Computed values

| Formula | Symmetry | Method | Formation energy from the elements [eV atom⁻¹] | lab value |
|---|---|---|---|---|
| Ag$_{3}$PO$_{4}$ | I-42m | SCAN+rVV10 | -1.25 | Ag3PO4 (P-43n): formation enthalpy = -988.31 kJ/mol |